{"compound": "Al4Ca", "space_group": "I4/mmm, no. 139", "system": "rearranged defect that began as C on Ca's site", "method": "GGA-PBEsol", "remark": "not checked against measurements; a host atom left its site as it relaxed; may depend on the cell's size", "relative formation energy of C (most stable site = 0) under extreme Al-rich conditions, at which a native defect forms at no energy cost [eV]": 0.00, "relative formation energy of C (most stable site = 0) under extreme Ca-rich conditions, at which a native defect forms at no energy cost [eV]": 2.33, "E_f − E_f,min for C sites at mid-range chemical potentials [eV]": 1.03}